LaInO3 (space group P63/mmc), -2% uniaxial strain along [11-20]; DFT (r2SCAN); frequency of the lowest Γ-point optical mode (negative values denote imaginary frequencies) 69.32 1/cm; mean clamped-ion dielectric constant 4.175; zero-frequency electronic refractive index (directional average) 2.043
cesium hexafluoroiodate(V) (CsIF₆) (space group R3̄m); hybrid DFT (HSE06); frequency of the lowest Γ-point optical mode (negative values denote imaginary frequencies) -107.7 1/cm
RbCsHOI (space group Cm); DFT-PBEsol; frequency of the lowest Γ-point optical mode (negative values denote imaginary frequencies) 25.25 1/cm; mean clamped-ion dielectric constant 2.827; zero-frequency electronic refractive index (directional average) 1.681
Ga₂Pd (space group Fm3̄m); DFT (LDA); frequency of the lowest Γ-point optical mode (negative values denote imaginary frequencies) 164.7 1/cm
pyrite-type silicon(IV) oxide, P = 6 GPa; AM05; frequency of the lowest Γ-point optical mode (negative values denote imaginary frequencies) 324.6 1/cm; mean clamped-ion dielectric constant 3.979; zero-frequency electronic refractive index (directional average) 1.995; birefringence n∥ − n⊥ relative to the optic axis 0.000 [experiment: SiO2 (amorphous, fused quartz) at ambient pressure: refractive index = 1.47 (approximate); SiO2 (phase not stated) at ambient pressure: electronic permittivity = 2.3 (from n squared), size of the birefringence = 0.009]
CsAu2Cl2I (space group P21/m); DFT (r2SCAN); frequency of the lowest Γ-point optical mode (negative values denote imaginary frequencies) -56.77 1/cm; mean clamped-ion dielectric constant 4.493; zero-frequency electronic refractive index (directional average) 2.120
Zn₃MgSe₄ (space group P4̄3m); HISS+SOC; frequency of the lowest Γ-point optical mode (negative values denote imaginary frequencies) 75.90 1/cm
Mg2Pb3S3Se2 (space group R-3m); DFT (r2SCAN); frequency of the lowest Γ-point optical mode (negative values denote imaginary frequencies) 34.15 1/cm; κl,avg (300 K) 1.021 W m-1 K-1; basal-plane (⊥ c) lattice thermal conductivity at T = 300 K 1.031 W m-1 K-1; phonon thermal conductivity along the c-axis at 300 K 1.002 W m-1 K-1; κl,avg (300 K, no isotope scattering) 1.023 W m-1 K-1